Calculated properties

monoclinic HfO2 (space group P21/c), Tc on Hf's site, charge +1, spin 1, about C1 symmetry, nucleus: Tc with 7 O at 1.93 to 2.15 Å, part of the defect and with the most spin by HSE06 (remark: not checked against measurements) -> ⁹⁹Tc nuclear quadrupole coupling constant (NQCC), eQV_zz/h -27.0 MHz, η 0.65
C (space group Fd$\bar{3}$m), substitutional technetium (Tc$_{\mathrm{C}}$), charge 0, spin 1/2, about D2d symmetry, nucleus: Tc with 12 C at 1.83 to 2.59 Å, part of the defect and with the most spin by PBEsol on HSE06 geometries (remark: not checked against measurements) -> ⁹⁹Tc nuclear quadrupole coupling constant (NQCC), eQV_zz/h -44.5 MHz